{"compound": "rhombohedral Tl3Sc3HfS8", "space_group": "R-3m, rhombohedral", "method": "r²SCAN", "shortest Hf–S bond length [angstrom]": 2.56, "shortest Sc–S bond length [angstrom]": 2.58, "shortest Tl–S bond length [angstrom]": 3.19}
{"compound": "monoclinic Na2SrThO4", "space_group": "P2/m, monoclinic", "method": "r²SCAN", "shortest Th–O bond length [angstrom]": 2.27, "shortest Na–O bond length [angstrom]": 2.49, "shortest Sr–O bond length [angstrom]": 2.50}
{"compound": "triclinic CsPb2MoF8", "space_group": "P-1, triclinic", "method": "r2SCAN+U", "shortest Mo–F bond length [angstrom]": 2.07, "shortest Pb–F bond length [angstrom]": 2.38, "shortest Cs–F bond length [angstrom]": 2.92}
{"compound": "trigonal BaTiIrO6", "space_group": "P312, trigonal", "method": "r²SCAN", "shortest Ir–O bond length [angstrom]": 1.93, "shortest Ti–O bond length [angstrom]": 1.96, "shortest Ba–O bond length [angstrom]": 2.68}
{"compound": "orthorhombic ordered Cs0.2K0.8I", "space_group": "Immm, orthorhombic", "method": "r2SCAN+rVV10", "shortest K–I bond length [angstrom]": 3.47, "shortest Cs–I bond length [angstrom]": 3.60}
{"compound": "triclinic Zn(IO3)2·2H2O", "space_group": "P-1, triclinic", "method": "r2SCAN+rVV10", "shortest H–O bond length [angstrom]": 0.98, "shortest I–O bond length [angstrom]": 1.81, "shortest Zn–O bond length [angstrom]": 2.04}
{"compound": "ZnTaNbO6", "space_group": "P21212", "method": "r²SCAN", "shortest Nb–O bond length [angstrom]": 1.80, "shortest Ta–O bond length [angstrom]": 1.82, "shortest Zn–O bond length [angstrom]": 2.05}
{"compound": "monoclinic RbAl2Br8", "space_group": "C2/m, monoclinic", "method": "r2SCAN+rVV10", "shortest Al–Br bond length [angstrom]": 2.28, "shortest Rb–Br bond length [angstrom]": 3.51}
{"compound": "monoclinic YScI4", "space_group": "P2/m, monoclinic", "method": "r2SCAN+rVV10", "shortest Sc–I bond length [angstrom]": 2.97, "shortest Y–I bond length [angstrom]": 3.04}
{"compound": "Ba2Pd3GaSn4", "space_group": "P-4m2", "method": "r²SCAN", "shortest Pd–Sn bond length [angstrom]": 2.72, "shortest Ga–Sn bond length [angstrom]": 2.78, "shortest Ba–Sn bond length [angstrom]": 3.58}
{"compound": "monoclinic La8PtCu2", "space_group": "C2/m, monoclinic", "method": "r²SCAN", "shortest La–Cu bond length [angstrom]": 2.84, "shortest La–Pt bond length [angstrom]": 3.09}
{"compound": "orthorhombic Sc3Ge5", "space_group": "Fdd2, orthorhombic", "method": "r²SCAN", "closest Ge–Ge contact distance [angstrom]": 2.52, "shortest Sc–Ge bond length [angstrom]": 2.79}
{"compound": "TlAgB2Cl8", "space_group": "R-3", "method": "r2SCAN+rVV10", "shortest B–Cl bond length [angstrom]": 1.85, "shortest Ag–Cl bond length [angstrom]": 2.75, "shortest Tl–Cl bond length [angstrom]": 3.38}
{"compound": "hexagonal Cs3NbF8", "space_group": "P63mc, hexagonal", "method": "r²SCAN", "shortest Nb–F bond length [angstrom]": 1.96, "shortest Cs–F bond length [angstrom]": 2.99}
{"compound": "Ti6GeC3", "space_group": "P21/m", "method": "r²SCAN", "shortest Ti–C bond length [angstrom]": 2.06, "shortest Ti–Ge bond length [angstrom]": 2.67}
{"compound": "parapierrotite (TlSb5S8)", "method": "r2SCAN+rVV10", "shortest Sb–S bond length [angstrom]": 2.42, "shortest Tl–S bond length [angstrom]": 3.13}
{"compound": "tetragonal FrLiMgSe2", "space_group": "I-4m2, tetragonal", "method": "r2SCAN+rVV10", "shortest Li–Se bond length [angstrom]": 2.59, "shortest Mg–Se bond length [angstrom]": 2.59, "shortest Fr–Se bond length [angstrom]": 3.84}
{"compound": "filled skutterudite NpFe4P12", "method": "r²SCAN", "shortest Fe–P bond length [angstrom]": 2.22, "shortest Np–P bond length [angstrom]": 2.95}
{"compound": "monoclinic Y3Cu4Ag2", "space_group": "C2/m, monoclinic", "method": "r²SCAN", "closest Cu–Cu contact distance [angstrom]": 2.43, "shortest Cu–Ag bond length [angstrom]": 2.57, "shortest Y–Cu bond length [angstrom]": 2.87}
{"compound": "LaSc5Mg4", "space_group": "P4/mmm", "method": "r²SCAN", "shortest Sc–Mg bond length [angstrom]": 3.11, "shortest La–Sc bond length [angstrom]": 3.50}
{"compound": "ScZr2", "space_group": "C2/m", "method": "r²SCAN", "shortest Sc–Zr bond length [angstrom]": 3.14, "closest Zr–Zr contact distance [angstrom]": 3.16}
{"compound": "triclinic Y2As4O9", "space_group": "P-1, triclinic", "method": "r²SCAN", "shortest As–O bond length [angstrom]": 1.72, "shortest Y–O bond length [angstrom]": 2.27}
{"compound": "Hf2GaGe3", "space_group": "Amm2", "method": "r²SCAN", "closest Ge–Ge contact distance [angstrom]": 2.64, "shortest Ga–Ge bond length [angstrom]": 2.67, "shortest Hf–Ge bond length [angstrom]": 2.73}
{"compound": "tetragonal YFePd6", "space_group": "P4/mmm, tetragonal", "method": "r²SCAN", "shortest Fe–Pd bond length [angstrom]": 2.71, "closest Pd–Pd contact distance [angstrom]": 2.71, "shortest Y–Pd bond length [angstrom]": 2.83}
{"compound": "monoclinic ordered Cs0.5Rb1.5MgSn", "space_group": "Pm, monoclinic", "method": "r²SCAN", "shortest Mg–Sn bond length [angstrom]": 2.78, "shortest Rb–Sn bond length [angstrom]": 3.93, "shortest Cs–Rb bond length [angstrom]": 3.95, "closest Rb–Rb contact distance [angstrom]": 3.96}
{"compound": "orthorhombic Zr2AlSi2", "space_group": "Immm, orthorhombic", "method": "r²SCAN", "closest Si–Si contact distance [angstrom]": 2.38, "shortest Al–Si bond length [angstrom]": 2.52, "shortest Zr–Si bond length [angstrom]": 2.81}
{"compound": "monoclinic KCuCrCl6", "space_group": "C2, monoclinic", "method": "r2SCAN+U+rVV10", "shortest Cr–Cl bond length [angstrom]": 2.31, "shortest Cu–Cl bond length [angstrom]": 2.31, "shortest K–Cl bond length [angstrom]": 3.07}
{"compound": "tetragonal HfNi9Ge2", "space_group": "P4/mmm, tetragonal", "method": "r²SCAN", "shortest Ni–Ge bond length [angstrom]": 2.48, "closest Ni–Ni contact distance [angstrom]": 2.48, "shortest Hf–Ni bond length [angstrom]": 2.55}
{"compound": "triclinic C9H10HoNO9", "space_group": "P-1, triclinic", "method": "r2SCAN+rVV10", "shortest H–O bond length [angstrom]": 0.97, "shortest N–H bond length [angstrom]": 1.03, "shortest H–C bond length [angstrom]": 1.08, "shortest C–O bond length [angstrom]": 1.24, "shortest N–C bond length [angstrom]": 1.36, "closest C–C contact distance [angstrom]": 1.37}
{"compound": "orthorhombic AlCrO4", "space_group": "Cmmm, orthorhombic", "method": "r2SCAN+U", "shortest Cr–O bond length [angstrom]": 1.81, "shortest Al–O bond length [angstrom]": 1.89}
{"compound": "monoclinic ordered Na0.5Li0.5TlF4", "space_group": "P2/m, monoclinic", "method": "r²SCAN", "shortest Li–F bond length [angstrom]": 1.91, "shortest Tl–F bond length [angstrom]": 2.20, "shortest Na–F bond length [angstrom]": 2.34}
{"compound": "orthorhombic K2NaNpO5", "space_group": "Immm, orthorhombic", "method": "r²SCAN", "shortest Np–O bond length [angstrom]": 1.94, "shortest K–O bond length [angstrom]": 2.63, "shortest Na–O bond length [angstrom]": 2.95}